AMSET without the carriers' screening of phonons (r²SCAN's bands fitted to HSE06's, with spin-orbit coupling) predicts that cubic Hg3MgS4 (P-43m) has a polar optical phonon (POP) fraction of intrinsic hole scattering at 900 K of 93 %, a p-type power factor anisotropy at 900 K (AMSET, best-axis peak over worst-axis value at the same doping) of 1.0, a maximum p-type power factor along the best axis at 900 K from AMSET of 14.7 μW/(cm K²), a hole conductivity σp from AMSET (10¹⁹ holes/cm³, 900 K) of 5 S/cm and a μp from AMSET at 900 K and 10¹⁹ holes/cm³ of 3 cm2/V·s.
AMSET without the carriers' screening of phonons (r²SCAN's bands fitted to HSE06's, with spin-orbit coupling) gives CdZnTe2 (I-42d) a polar optical phonon (POP) fraction of intrinsic hole scattering at 900 K of 93 %, a p-type power factor anisotropy at 900 K (AMSET, best-axis peak over worst-axis value at the same doping) of 1.0, a maximum p-type power factor along the best axis at 900 K from AMSET of 15.8 μW/(cm K²), a hole conductivity σp from AMSET (10¹⁹ holes/cm³, 900 K) of 26 S/cm and a μp from AMSET at 900 K and 10¹⁹ holes/cm³ of 16 cm2/V·s.
AMSET without the carriers' screening of phonons (r²SCAN's bands fitted to HSE06's, with spin-orbit coupling) gives tetragonal Ag2MgSiTe4 (I-42m) a polar optical phonon (POP) fraction of intrinsic hole scattering at 900 K of 92 %, a p-type power factor anisotropy at 900 K (AMSET, best-axis peak over worst-axis value at the same doping) of 1.9, a maximum p-type power factor along the best axis at 900 K from AMSET of 19.2 μW/(cm K²), a hole conductivity σp from AMSET (10¹⁹ holes/cm³, 900 K) of 25 S/cm and a μp from AMSET at 900 K and 10¹⁹ holes/cm³ of 16 cm2/V·s.
AMSET without the carriers' screening of phonons (r²SCAN's bands fitted to HSE06's, with spin-orbit coupling) gives chalcopyrite As2MgSn (I-42d) a polar optical phonon (POP) fraction of intrinsic hole scattering at 900 K of 87 %, a p-type power factor anisotropy at 900 K (AMSET, best-axis peak over worst-axis value at the same doping) of 1.0, a maximum p-type power factor along the best axis at 900 K from AMSET of 29.4 μW/(cm K²), a hole conductivity σp from AMSET (10¹⁹ holes/cm³, 900 K) of 33 S/cm and a μp from AMSET at 900 K and 10¹⁹ holes/cm³ of 20 cm2/V·s.